[r2SCAN] InGaZnO4 (amorphous, low density, 4.75 g/cm³), O atom (bonded to 1 In, 1 Ga and 1 Zn; to 2 In, 1 Ga and 1 Zn without the defect; 3.82 Å from the defect) at an O vacancy (charge +2; the missing O was bonded to 3 In and 1 Ga; nearest metals In at 2.0 Å, Ga at 2.2 Å, In at 2.4 Å, In at 2.8 Å and Zn at 3.5 Å) (remark: not checked against measurements; a learned potential made the glass; without the cell's charged background, about 0.2 eV higher per unit of positive charge; with the core hole its sign may differ): initial-state oxygen 1s core-electron binding energy minus its mean value in the film without defects = -0.27 eV, initial-state contribution to the O 1s binding energy shift, referenced to the same atom with no defect present = -0.09 eV